Computed values

| formula | symmetry | method | result |
|---|---|---|---|
| GaAl2P2Sb | I-4m2 | WC | direction-averaged hole mass m_h (harmonic mean) 0.220 m0 |
| Ca3ZnN2O | P4/mmm | LDA | direction-averaged hole mass m_h (harmonic mean) 0.660 m0; polycrystalline shear modulus in the Voigt-Reuss-Hill approximation 65.83 GPa; VRH Young's modulus 164.4 GPa; stiffness matrix element C11 194.9 GPa; stiffness matrix element C12 54.22 GPa |